crystal & space group & case & functional & remark & result \\
\hline
InGaZnO4 & P2/m & N on O's site next to N on O's site, Ga and Zn ordered in rows, charge +2, C1 symmetry, atom: the other of the defect's two N, with 1 N, 1 Ga and 2 Zn as neighbours & DFT (r2SCAN) & the ground state's spin is unsure & maximum eigenvalue of the atom's 3×3 on-site Hessian block (all other atoms frozen) 48.8 eV/Å²; second-largest eigenvalue of the single-atom Hessian (all other atoms frozen) 10.6 eV/Å²; lowest eigenvalue of the single-atom Hessian (all other atoms frozen) 8.15 eV/Å² \\
beta-silicon nitride & P6₃/m, no. 176 & pair made of an oxygen interstitial defect and an oxygen interstitial defect (Oᵢ–Oᵢ), charge -2, C1 symmetry, atom: the defect's O with the shorter distance to its nearest Si, with 2 Si as neighbours & DFT (r2SCAN) & the defect has a further local mode, which wasn't calculated & maximum eigenvalue of the atom's 3×3 on-site Hessian block (all other atoms frozen) 40.1 eV/Å²; second-largest eigenvalue of the single-atom Hessian (all other atoms frozen) 15.9 eV/Å²; lowest eigenvalue of the single-atom Hessian (all other atoms frozen) 12.0 eV/Å² \\
ZnO (zinc oxide) & - & pair made of a hydrogen interstitial defect and a hydrogen interstitial defect (Hᵢ–Hᵢ), charge 0, C3v symmetry, atom: one of the defect's two H, with 1 H as neighbours & DFT (r2SCAN) & - & maximum eigenvalue of the atom's 3×3 on-site Hessian block (all other atoms frozen) 34.5 eV/Å²; second-largest eigenvalue of the single-atom Hessian (all other atoms frozen) 2.73 eV/Å²; lowest eigenvalue of the single-atom Hessian (all other atoms frozen) 2.64 eV/Å²; ΔZPE (H − D, harmonic approximation) 72 meV \\
bixbyite yttrium oxide & - & pair made of fluorine at the oxygen position and nitrogen at the oxygen position (F(O)–N(O)), charge 0, C1 symmetry, atom: the defect's F, with 4 Y and 1 O as neighbours & DFT (r2SCAN) & - & maximum eigenvalue of the atom's 3×3 on-site Hessian block (all other atoms frozen) 9.18 eV/Å²; second-largest eigenvalue of the single-atom Hessian (all other atoms frozen) 4.83 eV/Å²; lowest eigenvalue of the single-atom Hessian (all other atoms frozen) 3.59 eV/Å² \\
Si (silicon) & - & pair made of an iron interstitial defect and a hydrogen interstitial defect (Feᵢ–Hᵢ), charge +1, Cs symmetry, atom: the defect's H, with 2 Si as neighbours & DFT (r2SCAN) & - & maximum eigenvalue of the atom's 3×3 on-site Hessian block (all other atoms frozen) 7.10 eV/Å²; second-largest eigenvalue of the single-atom Hessian (all other atoms frozen) 5.69 eV/Å²; lowest eigenvalue of the single-atom Hessian (all other atoms frozen) 0.70 eV/Å²; ΔZPE (H − D, harmonic approximation) 55 meV \\
monoclinic HfO2 & P21/c & interstitial B, charge +3, C1 symmetry, atom: the defect's B, with 4 O and 3 Hf as neighbours & DFT (r2SCAN) & the structure may be metastable in r2SCAN & maximum eigenvalue of the atom's 3×3 on-site Hessian block (all other atoms frozen) 41.1 eV/Å²; second-largest eigenvalue of the single-atom Hessian (all other atoms frozen) 34.5 eV/Å²; lowest eigenvalue of the single-atom Hessian (all other atoms frozen) 16.0 eV/Å² \\
c-indium oxide & - & silicon at the indium position (Si(In)), charge +1, S6 symmetry, atom: the defect's Si, with 6 O as neighbours & DFT (r2SCAN) & further local modes may be missing & maximum eigenvalue of the atom's 3×3 on-site Hessian block (all other atoms frozen) 18.9 eV/Å²; second-largest eigenvalue of the single-atom Hessian (all other atoms frozen) 18.7 eV/Å²; lowest eigenvalue of the single-atom Hessian (all other atoms frozen) 15.9 eV/Å² \\
Si₂N₂O (disilicon dinitride oxide) & Cmc2₁, no. 36 & pair made of fluorine at the oxygen position and fluorine at the oxygen position (F(O)–F(O)), charge 0, C1 symmetry, atom: the defect's F with the longer distance to its nearest Si, with 2 Si as neighbours & DFT (r2SCAN) & - & maximum eigenvalue of the atom's 3×3 on-site Hessian block (all other atoms frozen) 15.0 eV/Å²; second-largest eigenvalue of the single-atom Hessian (all other atoms frozen) 5.31 eV/Å²; lowest eigenvalue of the single-atom Hessian (all other atoms frozen) 3.89 eV/Å² \\
AlN (aluminum nitride) & - & pair made of silicon at the aluminum position and an aluminum-site vacancy (Si(Al)–V(Al)), charge -1, C1 symmetry, atom: the defect's Si, with 4 N as neighbours & DFT (r2SCAN) & - & maximum eigenvalue of the atom's 3×3 on-site Hessian block (all other atoms frozen) 41.3 eV/Å²; second-largest eigenvalue of the single-atom Hessian (all other atoms frozen) 28.4 eV/Å²; lowest eigenvalue of the single-atom Hessian (all other atoms frozen) 26.4 eV/Å² \\
quartz (silica) & P3₂21, no. 154 & pair made of zirconium at the silicon position and a hydrogen interstitial defect (Zr(Si)–Hᵢ), charge -1, C1 symmetry, atom: the defect's H, with 1 Si, 1 Zr and 1 O as neighbours & DFT (r2SCAN) & - & maximum eigenvalue of the atom's 3×3 on-site Hessian block (all other atoms frozen) 9.53 eV/Å²; second-largest eigenvalue of the single-atom Hessian (all other atoms frozen) 6.79 eV/Å²; lowest eigenvalue of the single-atom Hessian (all other atoms frozen) 3.65 eV/Å²; ΔZPE (H − D, harmonic approximation) 71 meV \\
HfZrO4 & Pc & C on O's site next to C on O's site, polar orthorhombic phase, Hf and Zr in alternate (001) planes, charge 0, at a 4-fold site of O, C1 symmetry, atom: the other of the defect's two C, with 1 C, 2 Zr and 2 Hf as neighbours & DFT (r2SCAN) & - & maximum eigenvalue of the atom's 3×3 on-site Hessian block (all other atoms frozen) 48.4 eV/Å²; second-largest eigenvalue of the single-atom Hessian (all other atoms frozen) 23.0 eV/Å²; lowest eigenvalue of the single-atom Hessian (all other atoms frozen) 7.61 eV/Å² \\
MgO & Fm-3m & vacancy of Mg next to interstitial H, charge -1, C4v symmetry, atom: the defect's H, with 1 O as neighbours & DFT (r2SCAN) & - & maximum eigenvalue of the atom's 3×3 on-site Hessian block (all other atoms frozen) 42.1 eV/Å²; second-largest eigenvalue of the single-atom Hessian (all other atoms frozen) 2.41 eV/Å²; lowest eigenvalue of the single-atom Hessian (all other atoms frozen) 2.39 eV/Å²; ΔZPE (H − D, harmonic approximation) 88 meV \\
4H-silicon carbide & - & pair made of boron at the carbon position and a fluorine interstitial defect (B(C)–Fᵢ), 4H polytype, charge 0, Cs symmetry, atom: the defect's F, with 1 B and 1 Si as neighbours & DFT (r2SCAN) & - & maximum eigenvalue of the atom's 3×3 on-site Hessian block (all other atoms frozen) 46.6 eV/Å²; second-largest eigenvalue of the single-atom Hessian (all other atoms frozen) 6.12 eV/Å²; lowest eigenvalue of the single-atom Hessian (all other atoms frozen) 3.04 eV/Å² \\
β-Ga2O3 & C2/m & Si on Ga's site, charge +1, at a 4-fold site of Ga, Cs symmetry, atom: the defect's Si, with 4 O as neighbours & DFT (r2SCAN) & - & maximum eigenvalue of the atom's 3×3 on-site Hessian block (all other atoms frozen) 43.7 eV/Å²; second-largest eigenvalue of the single-atom Hessian (all other atoms frozen) 42.0 eV/Å²; lowest eigenvalue of the single-atom Hessian (all other atoms frozen) 37.0 eV/Å² \\
sapphire (alumina) & - & pair made of carbon at the aluminum position and silicon at the aluminum position (C(Al)–Si(Al)), charge 0, C3 symmetry, atom: the defect's Si, with 6 O as neighbours & DFT (r2SCAN) & - & maximum eigenvalue of the atom's 3×3 on-site Hessian block (all other atoms frozen) 29.5 eV/Å²; second-largest eigenvalue of the single-atom Hessian (all other atoms frozen) 29.4 eV/Å²; lowest eigenvalue of the single-atom Hessian (all other atoms frozen) 23.0 eV/Å² \\
h-BN & P63/mmc & interstitial H, at the measured lattice, charge +1, C3v symmetry, atom: the defect's H, with 1 N as neighbours & DFT (r2SCAN) & - & maximum eigenvalue of the atom's 3×3 on-site Hessian block (all other atoms frozen) 35.2 eV/Å²; second-largest eigenvalue of the single-atom Hessian (all other atoms frozen) 3.67 eV/Å²; lowest eigenvalue of the single-atom Hessian (all other atoms frozen) 3.65 eV/Å²; ΔZPE (H − D, harmonic approximation) 89 meV \\